Calculated properties

Formula, Space group, Case, Functional, Remark, Result
O-deficient orthorhombic Pca2_1 HfO2 with uncompensated vacancies on 3.12% of the O sites, -, "(001)-oriented film under -2% in-plane biaxial strain, Hf32O62 cell, homogeneous polarization reversal in which the polar layers become spacers and the spacers become polar", r2SCAN+rVV10, -, transition-state cell volume normalized per cation site 32.14 Å3; theoretical electronic band gap (at the transition state) 1.70 eV
Si3N4/GaN structure with polar interfaces, -, N atom (bonded to 2 Si at 1.63 to 1.65 Å with an angle of 117°; 2.7 Å from the defect's centre; 3.5 Å into the amorphous Si3N4 from the interface at the Ga face (0001) of GaN) at an N vacancy (charge -1; 5.1 Å into the amorphous Si3N4 from the interface at the Ga face (0001) of GaN) in a stack, HSE06 ΔSCF, atoms' shifts narrowly missed their lab check; one small model of the interface; includes a wider rearrangement of the stack; atoms move off their sites; a lower structure may be missing; includes this model's interface dipole, N 1s core-level shift relative to the mean binding energy inside defect-free GaN -2.02 eV
gas-phase formation of WClI4 and HCl from WCl2I3 and HI by protonolysis, -, -, transition-state theory with Eckart tunneling on PBE0-D3(BJ)//ωB97X-D3(BJ), the same calculation in ωB97M-V missed its lab check on rates; strong spin-orbit coupling is left out, base-10 logarithm of the limiting high-pressure rate constant k∞ in cm³ molecule⁻¹ s⁻¹ at 100 °C -15.8; base-10 logarithm of the limiting high-pressure rate constant k∞ in cm³ molecule⁻¹ s⁻¹ at 200 °C -15.5; base-10 logarithm of the limiting high-pressure rate constant k∞ in cm³ molecule⁻¹ s⁻¹ at 300 °C -15.2; base-10 logarithm of the limiting high-pressure rate constant k∞ in cm³ molecule⁻¹ s⁻¹ at 400 °C -15.0
3C-SiC, "F-43m, cubic", "Mg on the Si site (MgSi), M_tot = 3 μ_B at q = +1, M_tot = 2 μ_B at q = 0", DD-r2SCAN, -, charge-state transition level (+/0) referenced to the VBM 0.60 eV; charge-state transition level (+/0) under the CBM 2.00 eV
gaseous Ru(OMe), -, name: methoxoruthenium, G0W0@ωB97X-D3(BJ)//ωB97X-D3(BJ), not checked against measurements, "binding energy of occupied level 1, counted from the highest, with levels of like energy grouped 7.1 eV; binding energy of occupied level 2, counted from the highest, with levels of like energy grouped 7.4 eV; binding energy of occupied level 3, counted from the highest, with levels of like energy grouped 7.5 eV; binding energy of occupied level 4, counted from the highest, with levels of like energy grouped 8.1 eV; binding energy of occupied level 5, counted from the highest, with levels of like energy grouped 8.4 eV; binding energy of occupied level 6, counted from the highest, with levels of like energy grouped 9.0 eV"
palladium at the coincidence-lattice interface of ruthenium (0001) with the titanium-terminated (111) face of TiN, -, "interfacial solute density of one atom per 1.01 nm², 16:13 surface cells in coincidence at 13.9°, TiN side strained by 0.3% and 0.3%", r²SCAN, "not checked against measurements; an idealized interface, with no sites tried inside the TiN; the conductor would break within itself first", "E_seg^FS, solute from a bulk substitutional site in Ru to the TiN fracture surface (negative = binding) -1.31 eV"
the reaction Hf(NH2)CpCl* → Hf(NH2)(Cp)* + Cl* on Hf/N-terminated HfN(100), -, -, harmonic transition-state theory on r2SCAN+rVV10//rev-vdW-DF2, the same calculation in rev-vdW-DF2 missed its lab check on barriers, "log10 k_fwd (s⁻¹) at 200 °C 8.0; log10 k_fwd (s⁻¹) at 300 °C 8.8; log10 k_fwd (s⁻¹) at 400 °C 9.3; log10 of the reverse rate constant in s⁻¹ at 300 °C, per site at unit coverages 8.4"
ordered Hf0.5Zr0.5O2, "P2_1, monoclinic", "interstitial Pt (Pt_{i}), ordered alloy", G₀W₀@r2SCAN + r2SCAN relaxation energies, "a lower state may be missing; spin-orbit coupling matters here, and is left out; less sure for a partly filled d or f shell; a charge may not be stable; the host's gap may be too narrow; the guest may have taken a host atom's site; not converged with the cell's size; not checked against measurements", charge-state transition level (2-/3-) referenced to the VBM 5.22 eV; charge-state transition level (3-/4-) referenced to the VBM 5.19 eV
ZrSi2, "Cmcm, orthorhombic", "vacancy-mediated Co diffusion, replacing Zr, paired with a vacancy on the Zr sublattice, axis lengths c < a < b", r²SCAN, not checked against measurements, solute–vacancy binding energy (positive = attractive) 0.76 eV
Ge on Ga's site with added H near the interface of Al2O3 on cation-terminated In0.5Ga0.5As(001), -, "3.6 Å into the In0.5Ga0.5As from interface 1, its upper cation-terminated (001) face against Al2O3", TASK, one site in one model; one charge is only metastable; the same calculation in HSE06 missed its lab check, thermodynamic charge transition level ε(+1/0) referenced to the In0.5Ga0.5As valence band maximum -0.05 eV
NiSi2, "Fm-3m, cubic", Zn on the Si site (ZnSi), r²SCAN, not checked against measurements, "Zn impurity formation energy, referenced to bulk Zn and bulk Si -0.61 eV"
otherwise clean (110)-oriented GaSb surface, -, "reaction CH3* → CH2* + H* (decomposition of an adsorbed fragment; the group's H moves to a surface Ga atom that is two bonds from its site, and its C atom bonds to a surface Sb atom that is bonded to its site) at two bonded surface atoms (Ga-CH3 and Sb-H), A = 1.58 nm² per surface cell", HSE06-D3(BJ)//r2SCAN+rVV10, not checked against measurements, reaction energy 1.28 eV
In diffusion along the Σ3 (111)[1-10] symmetric tilt grain boundary in fcc Cu, -, -, r²SCAN, this method missed its lab check, segregation energy relative to the most stable site in bulk Cu (negative = favourable) 0.01 eV
amorphous La2Si2O7 network, -, one Ne atom, PBE0-D3(BJ) on r2SCAN+rVV10 geometries, "not checked against measurements; a learned potential made the glass; in some cells counted from a lower form of the glass, or a structure isn't fully relaxed", "solution energy E_sol at the lowest-energy site (gas-phase reference, negative = bound, median over 5 simulation cells) 0.16 eV"
non-crystalline Ga-Zn oxide of metal composition Ga:Zn = 5:1, -, "O atom (neighbours Ga at 1.89 Å (which has 4 O), Ga at 1.94 Å (4 O), Zn at 2.01 Å (4 O); 2.6 Å from the defect) at an O vacancy with one H 2.3 Å away (charge 0; as H on metal; the missing O was bonded to 3 Ga; the metals nearest to the vacant site are Ga at 1.6 Å, Ga at 1.7 Å, Ga at 1.9 Å, Zn at 3.2 Å and Ga at 3.3 Å)", HSE06 on r2SCAN geometries, not checked against measurements; a learned potential made the glass; this form is never the stable one in HSE06, isotropic hyperfine interaction constant of the ¹⁷O nucleus -197 MHz; smallest-magnitude principal component of the oxygen-17 hyperfine interaction -179 MHz; ¹⁷O hyperfine tensor eigenvalue of second-largest magnitude -180 MHz; largest-magnitude principal value of the ¹⁷O hyperfine tensor -231 MHz
reaction Si2H6* → SiH3SiH2* + H* on Si-terminated PtSi(011) (axes b < a < c) precovered with 3.8 CH3 per nm², -, in-plane cell area 1.58 nm², r2SCAN+rVV10//rev-vdW-DF2, not checked against measurements, reaction energy at infinite separation of the adsorbed species -1.58 eV